Calculated properties

Within r²SCAN, Zr2CO in R-3m is found to have a formation energy of -1.97 eV per atom.
O6TcV in P1 was studied in r²SCAN, where its formation energy equals -1.79 eV per atom.
Within r2SCAN+rVV10, BaMg2Sb2 in P-3m1 is found to have a formation energy of -0.96 eV per atom.
ZnZrNI3 in Pmmn was studied in r2SCAN+rVV10, where its formation energy equals -1.15 eV per atom.
Within r²SCAN, Al8TaW2 in C2/m is found to have a formation energy of -0.23 eV per atom.
Within PBEsol, HfN4Sc2Zr in P4/mmm is found to have a formation energy of -2.06 eV per atom.
Within r²SCAN, Ag2GaLi in Fm-3m is found to have a formation energy of -0.19 eV per atom.
YHI in R-3m was studied in r2SCAN+rVV10, where its formation energy equals -1.20 eV per atom.
La4Th in I4/m was studied in r²SCAN, where its formation energy equals 0.03 eV per atom.
Li2S3Sn2 in R-3m was studied in HSE06, where its formation energy equals -0.79 eV per atom.
Within r²SCAN, Be4OsSi in F-43m is found to have a formation energy of -0.35 eV per atom.
GeTi in Pnma (spin-unpolarized) was studied in r2SCAN+rVV10, where its formation energy equals -0.66 eV per atom.